Computed values

Within r²SCAN, Rb2BaTa2O7 (I4/mmm) is found to have a volume of 15.4 Å³ per atom.
PtSi (I4/mcm) was studied in r²SCAN, where its density equals 9.45 g/cm³, its cohesive energy equals 5.78 eV/atom and its states at Fermi level equals 0.151 per eV per atom. Experimentally, PtSi (MnP type, Pnma) has a density of 12.394 g/cm³ (X-ray density).
Pb3HgRu4O14 (R-3m) was studied in PBEsol, where its volume equals 12.2 Å³ per atom.
Within a learned potential, on a structure that the potential relaxed and DFT didn't, Na4Mo3As3F (P63/m) is found to have a volume by a learned potential, on a structure that it relaxed and DFT didn't of 19.38 Å³ per atom, a formation energy by a learned potential, on a structure that it relaxed and DFT didn't of -0.764 eV per atom and an energy above rivals by a learned potential, on a structure that it relaxed and DFT didn't of 93 meV per atom.